First-principles data

RPBE//rev-vdW-DF2 gives the reaction CNH2* → NH2* + C* on Si-terminated HfSi(210) (axes b < c < a) (remark: not checked against measurements; the surface itself rearranges) a reaction energy (each species adsorbed separately) of 0.51 eV.

optB88-vdW//rev-vdW-DF2 gives AlH2Cl* → AlHCl* + H* on the Al-terminated RuAl(100) surface (remark: this method puts whole depositions too far uphill) a reaction energy (each species adsorbed separately) of 0.50 eV.

optB88-vdW//rev-vdW-DF2 gives IrO(CH2CHCH2)* → Ir(CH2CHCH2)* + O* on Ir(211) (remark: this method puts whole depositions too far uphill) a reaction energy (each species adsorbed separately) of -0.74 eV.

r²SCAN+rVV10//rev-vdW-DF2 gives the surface dissociation step HN(CH3)2* + * → N(CH3)2* + H* on Al/Sc-terminated Al3Sc(111) (remark: not checked against measurements) a reaction energy (each species adsorbed separately) of -0.07 eV.

r²SCAN+rVV10//rev-vdW-DF2 gives the reaction CH2OH* → CHOH* + H* on N/Ti-terminated TiN(100) (remark: not checked against measurements) a reaction energy (each species adsorbed separately) of 1.15 eV.

rev-vdW-DF2//r²SCAN+rVV10 predicts that the reaction O-H* + MoCl5 → O-MoCl4* + HCl at a full inhibitor layer of trimethoxy(phenyl)silane (bound by SiPh(OMe)3 + H* → SiC8H11O2* + CH4O; 2.1 per nm²) on a-SiO2 with an OH site density of 4.1 sites/nm² (1.45 nm² cell) (remark: not checked against measurements; one patch of a glass that a learned potential made; the slab has a lower form) has a reaction energy (from the separated reactants to the separated products) of 0.53 eV.

r²SCAN+rVV10//rev-vdW-DF2 gives SiHCl2* → SiCl2* + H* on Rh(111) (remark: not checked against measurements; the slab's lower magnetic state isn't used) a reaction energy (each species adsorbed separately) of -0.83 eV.

HSE06-D3(BJ)//r²SCAN+rVV10 gives the reaction Hf(NMe2)4 → Hf(NMe2)3* + NMe2* (Hf(NMe2)4 = tetrakis(dimethylamido)hafnium) at a full inhibitor layer of bis(dimethylamino)dimethylsilane (bound by SiMe2(NMe2)2 + H* → SiC4H12N* + C2H7N; 1.4 per nm²) on Cu2O(100) with a bridging OH density of 5.6 nm⁻², as a model of the native oxide on Cu (1.43 nm² cell) (remark: not checked against measurements; in the adsorbed product the ligand only bridges to the surface) a reaction energy (from the separated reactants to the adsorbed products) of 1.36 eV.

r²SCAN+rVV10//rev-vdW-DF2 predicts that the reaction Ta(N(CH3)2)(NH3)* → Ta(N(CH3)2)(NH2)* + H* on N-terminated ε-TaN(10-11) (remark: this method puts whole depositions too far uphill) has a reaction energy (each species adsorbed separately) of -1.55 eV.

optB88-vdW//r²SCAN+rVV10 predicts that the reaction C4H7O2* + H* → nPrCOOH at a full inhibitor layer of butanoic acid (bound by nPrCOOH + OH* → C4H7O2* + H2O; 4.5 per nm²) on a-Al2O3 with an OH site density of 7.2 sites/nm² (1.11 nm² cell) (remark: r2SCAN+rVV10 missed its lab check on layers' densities and losses; one patch of a glass that a learned potential made; other bonds change too; the slab has a lower form) has a reaction energy (to the separated products) of 2.66 eV and a desorption energy of the gaseous product of 1.67 eV.

r²SCAN+rVV10 predicts that the reaction SiCl2(g) → SiCl2* (addition to dangling bonds; the Si atom bridges the two sites) at the two atoms of one dimer (bare Ge and bare Ge) on otherwise Cl-passivated Ge(001)-2×1 surface (2.56 nm² cell) (remark: not checked against measurements) has a reaction energy (from the separated reactants to the product) of -2.21 eV.

optB88-vdW//rev-vdW-DF2 gives CH2NH(ads) → CH2(ads) + NH(ads) on C54-phase TiSi2(111) with Si termination (remark: not checked against measurements) a reaction energy (each species adsorbed separately) of -0.27 eV.

r²SCAN+rVV10 gives the reaction MoO2Cl2 → MoO2Cl* + Cl* at a full inhibitor layer of ethanol (bound by EtOH → C2H5O* + ½ H2; 5.7 per nm²), less one molecule per cell, on bare Ru(0001) (1.57 nm² cell) (remark: not checked against measurements; the inhibitors move aside, over an unknown barrier) a reaction energy (from the separated reactants to the adsorbed products) of -3.18 eV.

RPBE//r²SCAN+rVV10 gives the reaction aniline → NHPh* + H* (by N-H scission) on bare Ta(110) (1.23 nm² cell) (remark: not checked against measurements) a reaction energy (from the separated reactants to the adsorbed products, with the surface annealed) of -2.44 eV.

rev-vdW-DF2 gives the reaction BH2N(C(CH3)(NCH(CH3)2))(CH(CH3)2)* → BHN(C(CH3)(NCH(CH3)2))(CH(CH3)2)* + H* on Cu(111) (remark: not checked against measurements) a reaction energy (each species adsorbed separately) of 0.33 eV.

RPBE//rev-vdW-DF2 gives the reaction HCN* → CH* + N* on Si-terminated PtSi(011) (axes b < a < c) (remark: not checked against measurements; the surface itself rearranges) a reaction energy (each species adsorbed separately) of 1.68 eV.

r²SCAN+rVV10 gives the reaction H* + H* → H2(g) (recombinative desorption) at neighbouring atoms of two dimers in one row (Si-H and Ge-H) on Si(001)-2x1:H (2.36 nm² cell) (remark: not checked against measurements) a reaction energy (to the separated products) of 2.01 eV, a reaction energy (to the adsorbed products, before desorption) of 1.97 eV and a desorption energy of the gaseous product of 0.05 eV.

ωB97M-V//r²SCAN+rVV10 predicts that the reaction O-H* + HfCl4 → O-HfCl3* + HCl at a full inhibitor layer of acetylacetone (enol) (bound by Hacac + OH* → C5H7O2* + H2O; 3.3 per nm²) on a-HfO2 with an OH site density of 6.7 sites/nm² (1.19 nm² cell) (remark: not checked against measurements; one patch of a glass that a learned potential made) has a reaction energy (from the separated reactants to the adsorbed products) of -0.84 eV and a reaction energy (from the separated reactants to the separated products) of -0.41 eV.

r²SCAN+rVV10//rev-vdW-DF2 gives CHC* → C2* + H* on Si-precovered Co/Si-terminated CoSi(100) (13.7 Si/nm²) (1.17 nm² cell) (remark: not checked against measurements; the surface itself rearranges; the layer rearranges into a higher form than its reference, and a lower one may exist; the slab's lower magnetic state isn't used) a reaction energy (each species adsorbed separately) of 0.77 eV.

RPBE//rev-vdW-DF2 gives Ta(CH3)2Cl2* → Ta(CH3)2Cl* + Cl* on the Al-terminated Al3Ta(110) surface (remark: this method puts whole depositions too far uphill) a reaction energy (each species adsorbed separately) of 0.13 eV.

RPBE//rev-vdW-DF2 gives the reaction Al(N(CH3)2)3* + TiI4* → Al(N(CH3)2)3I* + TiI3* on Al-terminated Al3Ti(110) (remark: this method puts whole depositions too far uphill) a reaction energy (each species adsorbed separately) of 0.46 eV.

HSE06-D3(BJ)//r²SCAN+rVV10 predicts that the reaction O-H* + HfCl4 → O-HfCl3* + HCl at a full inhibitor layer of bis(dimethylamino)dimethylsilane (bound by SiMe2(NMe2)2 + H* → SiC4H12N* + C2H7N; 2.3 per nm²) on hydroxylated monoclinic ZrO2(-111), with 4.5 bridging OH per nm² (1.33 nm² cell) (remark: not checked against measurements; other bonds change too; the reference layer relaxed to a lower form) has a reaction energy (from the separated reactants to the separated products) of 1.76 eV.

optB88-vdW//rev-vdW-DF2 predicts that the reaction Al(Cp)* → Al* + (Cp)* on Al/Rh-terminated RhAl(110) (remark: this method puts whole depositions too far uphill) has a reaction energy (each species adsorbed separately) of 0.75 eV.

optB88-vdW//rev-vdW-DF2 predicts that Al(CH3)2_ads + WOF4_ads → Al(CH3)2F_ads + WOF3_ads over W(110) (remark: this method puts whole depositions too far uphill; a bond is so stretched that an adsorbate may be little more than its pieces) has a reaction energy (each species adsorbed separately) of -1.22 eV.

RPBE//rev-vdW-DF2 gives the reaction MoO* → Mo* + O* on Mo/Si-terminated tetragonal MoSi2(110) (remark: this method puts whole depositions too far uphill) a reaction energy (each species adsorbed separately) of 0.27 eV.

r²SCAN+rVV10//rev-vdW-DF2 predicts that the decomposition SiClI* → SiI* + Cl* over Ni-terminated δ-Ni2Si(100), indexed with b < a < c (remark: not checked against measurements; an adsorbate has partly split; a bond is so stretched that an adsorbate may be little more than its pieces) has a reaction energy (each species adsorbed separately) of 0.07 eV.

optB88-vdW//rev-vdW-DF2 predicts that the reaction Al(C2H5)Cl* → Al(C2H5)* + Cl* on Al-terminated γ-TiAl(110) (remark: this method puts whole depositions too far uphill) has a reaction energy (each species adsorbed separately) of 0.16 eV.

r²SCAN+rVV10 predicts that the reaction Si-CH3 + HF → Si-F + CH4 of one molecule with one Si-CH3 bond in a-SiC:H (42 at.% H, Si40C44H60) (at one 1.88 Å bond picked as typical, with the attacked Si bonded to 1 H and 3 C, and the leaving C to 3 H and 1 Si at angles of 109°, 111° and 115° to the bond) (remark: this method missed its lab check on reaction energies; the glass is a bond-switching model) has a reaction energy (from the free gas and the empty glass, with the by-product removed to the gas, negative if favourable) of -1.73 eV.

rev-vdW-DF2 gives the surface reaction SiH3OCH(CH2N(CH3)2)(CH3)(ads) → dmap(ads) + SiH3(ads) on Ni/Si-terminated NiSi(111) (dmap: 1-dimethylamino-2-propoxide) (remark: not checked against measurements) a reaction energy (each species adsorbed separately) of -1.17 eV.

r²SCAN+rVV10//rev-vdW-DF2 gives the decomposition CH3CHCH2* → CH2CHCH2* + H* over Si-terminated IrSi(011), indexed with b < a < c (remark: not checked against measurements) a reaction energy (each species adsorbed separately) of -0.35 eV.

rev-vdW-DF2 gives the reaction CHCCH* → CHCC* + H* on Co/Si-terminated CoSi2(110) (remark: not checked against measurements) a reaction energy (each species adsorbed separately) of 0.08 eV.

rev-vdW-DF2 gives the reaction AlHI2* → AlHI* + I* on Al/Ir-terminated IrAl(110) (remark: this method puts whole depositions too far uphill; a bond is so stretched that an adsorbate may be little more than its pieces) a reaction energy (each species adsorbed separately) of -0.46 eV.